Crystal  Symmetry  Case  Method  Result
rhombohedral Gd3InO6  R-3, no. 148  tin dopant on an indium site (site 2 of 2), 1 out of 4  DFT (r2SCAN)  total magnetic moment per cell 85 μ_B; maximum local spin moment 6.918 μ_B
monoclinic CuInPd4  C2/m, no. 12  lithium dopant on a palladium site (next to 2 Cu, 3 In and 7 Pd), 1 out of 24  hybrid DFT (HSE06)  mean density of states in a window of roughly ±0.4 eV centred on EF 0.269 states/eV per atom
rhombohedral Al2Ga3P3Sb2  R3m, no. 160  sulfur dopant on an antimony site (next to 4 Ga), 1 out of 8  DFT (r2SCAN)  substitutional energy -0.33 eV
perovskite barium hafnium sulfide  -  (001) face, 3.5 Å slab  DFT (PBEsol)  surface energy 0.95 J/m²